First-principles data

Formula & Symmetry & Case & Method & Remark & Result \\
\hline
ordered In0.25Al0.75As & P-43m & Be_Al defect, alloy with an ordered atomic arrangement & r2SCAN & - & shortest Be–As bond length, q = -1 2.32 Å; Be displacement from the ideal lattice site, charge state -1 0.00 Å \\
uncovered (0001) face of ruthenium & - & F atom (in F3S; bonded to S; F-S 1.63 Å; one of 2 alike) of reacted SF4 (split into F3S (on Ru) and F (on Ru)), adsorption density 0.99 nm⁻² & PBEsol ΔSCF on r2SCAN+rVV10 geometries & not checked against measurements; other products may be lower & ΔEB(F 1s) + Φ(adsorbate-free surface), relative to the average over 4 F bonded to S in gaseous SF4 -3.98 eV \\
hafnium nitride & Fm-3m & free-standing [110] NW (diameter 0.6 nm), longitudinal transport at 300 K, one 8-atom Hf4N4 unit per period & RPBE on rescaled r2SCAN geometries & not checked against measurements; very sensitive to the Fermi level & ballistic conductance Gb 1.31 G₀; ballistic Landauer conductance per cross-sectional area G/A 0.345 ×10¹⁵ S/m²; ballistic G/A as a fraction of the bulk value 0.305; conductivity relative to bulk at the same constant relaxation time 0.127; G↑/(G↑ + G↓) in the ballistic limit (↑ = majority spin) 56 % \\
tetragonal strontium titanate & I4/mcm & Hg_Ti defect, charge -2, atom: Ti with 6 O at 1.80 to 2.03 Å, 3.9 Å from the defect & r2SCAN & - & ground-state Bader charge of Ti 2.26 e; Bader charge difference Δq of Ti (defective minus pristine crystal) -0.03 e \\
uncovered (111) face of aluminum & - & O atom (in C12H10Co2O6; bonded to C; one of 4 alike) of reacted dicobalt hexacarbonyl tert-butylacetylene (rearranged), adsorption density 0.91 nm⁻² & RPBE ΔSCF on r2SCAN+rVV10 geometries & not checked against measurements; other products may be lower & ΔEB(O 1s) + Φ(adsorbate-free surface), relative to gaseous Co2(CO)6(HC≡CtBu), O bonded to C -2.51 eV \\
monoclinic hafnium oxide & P21/c & Ba_Hf-Nb_Hf pair, defect charge -2, electron spin 1/2, point symmetry ~C1 & HSE06 & - & net unpaired spin on all barium atoms combined 0.00 electrons; net unpaired spin on all hafnium atoms combined 0.04 electrons; net unpaired spin on all niobium atoms combined 0.76 electrons; net unpaired spin on all oxygen atoms combined 0.20 electrons \\
(101) surface of α-cristobalite SiO2 with 4.9 Q³ silanols per nm² & - & reaction Zr-O-H* + InMe3 → Zr-O-InMe2* + CH4 (next cycle's ligand exchange; following O-H* + ZrCl4 → O-ZrCl3* + HCl and then O-ZrCl3* + H2O → O-ZrCl2(OH)* + HCl and then O-ZrCl2(OH)* + H2O → O-ZrCl(OH)2* + HCl and then O-ZrCl(OH)2* + H2O → O-Zr(OH)3* + HCl; the grafted Zr is bonded to one O and one OH of the surface), calculated in a cell of 1.63 square nanometers & r2SCAN+rVV10 & this method missed its lab check on barriers & E_act (adsorbed reactants → TS) 0.51 eV; ΔETS (vs. separated reactants) -0.42 eV; overall barrier height including desorption, max(Ej − Ei) over all states i and later states j 0.51 eV \\
diamond cubic Si & Fd-3m & Sb on Si's site next to interstitial Si, net spin 0 μB at charge +3 and 1 μB at charge +2, in a metastable form at charge +2 & HISS & the pair isn't bound at some charges; such values missed their lab check & Eem for electron capture at q = +3 (vertical, if radiative) 0.75 eV; Franck-Condon photoionization energy for electron release from charge +2 1.38 eV; vertical photoionization energy for hole emission from charge state +3 0.67 eV \\
a 4-atom Bi cluster on Pt(111) & - & lowest form found, unreacted with the surface & RPBE & the same calculation in r2SCAN+rVV10 missed its lab check; a larger cell may hold a lower, longer shape & adatom detachment energy (one atom, final state an isolated adatom) -0.45 eV \\
SiO2/4H-SiC (polar faces) & - & Si atom (bonded to 3 C at 1.87 to 1.98 Å; 1.9 Å from the defect's centre; 3.1 Å into the 4H-SiC from the interface at the Si face (0001) of 4H-SiC) at a C vacancy (charge 0; 1.3 Å into the 4H-SiC from the interface at the Si face (0001) of 4H-SiC) in a stack & PBEsol ΔSCF on HSE06 geometries & atoms' shifts narrowly missed their lab check; one small model of the interface; atoms move off their sites; the frozen core made Si's shifts 12% too large in test molecules & Si 2p core-level shift relative to the same atom in the defect-free structure -0.54 eV; initial-state part of the defect-induced Si 2p BE shift (same atom, with vs. without the defect) -0.18 eV; final-state term of ΔEB(Si 2p) relative to the same atom in the defect-free model -0.36 eV \\
bare Ir(111) & - & ordered monolayer of the thiol C6H6S (R-SH → RS* + ½ H2, R = phenyl), 3.93 molecules per nm², 2 per cell & optB88-vdW on rev-vdW-DF2 geometries & not checked against measurements; noisy by about 0.05 eV & substrate workfunction (WF) before SAM deposition 5.78 eV \\
titanium disilicide & Fddd & unsupported 1.24-nm-thick nanosheet with (111) faces, made, shortest axis a, longest axis c, slab of 20 atomic planes terminated by Si on both sides, cut 0.28 Å above the next Si plane, top face carrying an ordered N layer at 4.4 atoms nm⁻², at 300 K with current in the [1-10] direction & PBEsol on rescaled r2SCAN geometries & not checked against measurements & ballistic conductance divided by width (Gb/W) 6.25 G₀/nm; ballistic Landauer conductance per cross-sectional area G/A 0.392 ×10¹⁵ S/m²; ballistic G/A as a fraction of the bulk value 0.628; conductivity relative to bulk at the same constant relaxation time 0.312 \\
amorphous Ta2O5 sandwiched between TiN(001) electrodes with 5.2 additional O atoms/nm² & - & Al on Ti's site (0.3 Å outside the electrode's outer plane; nearest its centre are Al at 0.0 Å, O at 1.8 Å and N at 2.1 Å) in a stack & PBEsol on r2SCAN geometries & atoms' shifts narrowly missed their lab check; one small model of the interface & initial-state shift in the 1s binding energy of one oxygen atom caused by the defect centered 1.8 Å away -0.47 eV; defect-induced N 1s core-level binding energy shift (initial-state approximation, mean of 4 atoms at 2.1 Å from the defect centre) -0.21 eV; initial-state shift in the 1s binding energy of one nitrogen atom caused by the defect centered 2.5 Å away -0.13 eV; initial-state shift in the 2p binding energy of one titanium atom caused by the defect centered 2.9 Å away 0.05 eV; defect-induced initial-state Ti 2p binding-energy shift for one atom 3.0 Å from the defect center (lower-valued of 2 site types at that distance) -0.09 eV; defect-induced ΔEB(Ti 2p) (initial state, one atom 3.0 Å from the defect center, higher of 2 distinct values there) -0.03 eV \\
Si3Ge (P-4m2) doped with aluminum to 1.9×10²⁰ cm⁻³ (0.521% of the silicon sites) & - & ordered alloy host, neutral dopants in a periodic supercell, site with 2 Si and 2 Ge neighbors, lattice fixed at undoped r2SCAN values, C2v site, without spin-orbit coupling & LAK on r2SCAN geometries & not checked against measurements; another form is close in energy, and other methods may prefer it & ratio of free-hole concentration to dopant concentration 1 \\
a-InGaZnO (In:Ga:Zn = 10:1:1) & - & O atom (bonded to 4 In; 3.43 Å from the defect) at an O vacancy (charge +2; the missing O was bonded to 2 In and 1 Zn; nearest metals Zn at 1.9 Å, In at 2.2 Å, In at 2.3 Å, In at 3.2 Å and In at 3.5 Å) & HSE06 on r2SCAN geometries & such values missed their lab check; a learned potential made the glass & oxygen-17 quadrupolar coupling C_Q 3.31 MHz \\
a-InGaZnO (In:Ga:Zn = 2:1:1) & - & In atom (neighbours O at 2.15, 2.15, 2.16, 2.27 and 2.32 Å; nearest metal Ga at 3.07 Å; 2.19 Å from the defect) with the most spin in its sphere at an O vacancy with one H 2.0 Å away (charge 0; as H on metal; the missing O was bonded to 2 In and 2 Zn; the metals nearest to the vacant site are In at 2.1 Å, In at 2.2 Å, Zn at 2.2 Å, Zn at 2.4 Å and Zn at 3.4 Å) & r2SCAN & not checked against measurements; a learned potential made the glass; it may ionize in a larger cell; this method's Ga and In couplings were 30 to 70% too small in two measured radicals; the isotropic part lacks core polarization; this form is never the stable one in HSE06 & ¹¹⁵In Fermi contact hyperfine coupling 2207 MHz; ¹¹⁵In HFCC (smallest-magnitude principal component) 2163 MHz; principal value of A(¹¹⁵In) with the second-largest magnitude 2164 MHz; principal value of A(¹¹⁵In) with the largest magnitude 2292 MHz \\
tantalum trialuminide & I4/mmm & D0₂₂ type, tensile loading along [001] superimposed on 4 GPa hydrostatic pressure held fixed, remaining stresses relaxed, stress and strain referred to the pressurized reference state & r2SCAN & past the first instability in r2SCAN & length of the most stretched Ta–Al bond at 17.5% tensile strain 3.099 Å; length of the most stretched Ta–Al bond at 20% tensile strain 3.140 Å; length of the most stretched Ta–Al bond at 22.5% tensile strain 3.181 Å; length of the most stretched Ta–Al bond at 25% tensile strain 3.222 Å; length of the most stretched Ta–Al bond at 27.5% tensile strain 3.264 Å; length of the most stretched Ta–Al bond at 30% tensile strain 3.306 Å \\
the second transition state in the aqueous cleavage of the Ga-O bond of Ga(OH)2(H2O)-OIn(OH)2(H2O) (a cluster model of an oxide of In, Ga, Zn or Sn, such as IGZO or ITO) by HF with H3O⁺ & - & 3 further explicit waters, etchant at 1 mol/L, its parts already together, a path on which the metal first binds the new group; at this point: Ga-O breaks & B3LYP-D4/C-PCM & - & Ga–O(leaving group) distance 2.904 Å; imaginary frequency (absolute value) 71 cm^-1 \\
Ge(110), with one H on each top Ge atom & - & etch step (*Ge)(*GeH)2GeH + H2O(g) → (*GeH)2GeH(OH) + *GeH (H2O breaking the Ge-Ge back bond), 1.36 nm² cell & r2SCAN+rVV10 & its k-points omit Γ, so the gap may be too wide; the product has a lower form & calculated band gap of the thin slab with adsorbed products, including surface states 2.14 eV \\
zinc blende gallium arsenide & F-43m & Ga_As-N_As pair, charge -1, spin 1/2, about C1 symmetry, nucleus: N with 4 Ga at 2.03 to 2.07 Å, part of the defect, 3.96 Å from the atom with the most spin & HSE06 & - & isotropic part of the nitrogen-14 hyperfine tensor -1.11 MHz; ¹⁴N dipolar HFCC A_dip (A∥ = A_iso + 2A_dip) -0.15 MHz; quadrupolar coupling constant CQ for nitrogen-14 -0.58 MHz; electric field gradient asymmetry parameter 0.34; spin density integrated over the atom's Voronoi cell -0.002 electrons; p-projected spin magnetization within the atom's PAW sphere -0.001 electrons \\
uncovered (110) face of tantalum & - & surface Ta atom (bonded to 10 Ta, and to As of the adsorbate; 0.1 Å above the adsorbate-free surface's top heavy atom) beside reacted AsH3 (split into As (on Ta) and 3 × H (on Ta)), adsorption density 0.81 nm⁻² & PBEsol ΔSCF on r2SCAN+rVV10 geometries & its lab check passed, but had no case like this; other products may be lower & Ta 4f7/2 core-level binding energy (CLBE, Fermi-level reference, aligned to one measured peak) 22.06 eV; EB(Ta 4f7/2) − EB(substrate Ta 4f7/2) 0.49 eV \\
HI* → H* + I* on PF3-precovered Rh(111) (3.0 PF3/nm²) & - & 1.01 nm² of surface per periodic cell & r2SCAN+rVV10//rev-vdW-DF2 & not checked against measurements; the slab's lower magnetic state isn't used & reaction energy for separately adsorbed reactants and products -2.09 eV \\
a shorted capacitor of polar (Pca21) Hf0.5Zr0.5O2 (001) between Cu(111) electrodes & - & 8 cation planes thick, ordered alloy, fcc Cu strained to fit the film, abrupt single-domain model, polarization counted from cubic fluorite, polarized from bottom to top, with one O moved from the film's outermost layer into the electrode at the bottom interface, one per 79 Å², neutral cell & PBEsol with a finer k-mesh on r2SCAN+rVV10 geometries & the same calculation in r2SCAN+rVV10 missed its lab check; the moved atom left the layer that it was put in; includes the electrode's rearranging & ΔE for O transfer (film → electrode) 0.28 eV \\
ordered Hf0.5Zr0.5O2 & Pc & Ti_Hf-Y_Zr pair, polar orthorhombic phase, alternating Hf/Zr (001) layers, charge state 0, S = 1/2, approximately C1 symmetry & r2SCAN on HSE06 geometries & a lower, rearranged state exists & net unpaired spin on all hafnium atoms combined -0.01 electrons; net unpaired spin on all oxygen atoms combined 1.06 electrons; net unpaired spin on all titanium atoms combined -0.04 electrons; net unpaired spin on all yttrium atoms combined 0.00 electrons; net unpaired spin on all zirconium atoms combined -0.01 electrons \\